{"compound": "lead dihydride (PbH2)", "space_group": "P42/mnm", "method": "DFT-LDA", "mean density of states in a window of roughly ±0.2 eV centred on EF [states/eV per atom]": 0.132}
{"compound": "potassium tetrabromopalladate(II) (K2PdBr4)", "space_group": "P4/mmm", "system": "+3% strain along the [001] axis, no transverse cell relaxation", "method": "DFT (PBEsol)", "E_strain [meV/atom]": 1.626, "σ (uniaxial, tension positive) [GPa]": 0.566}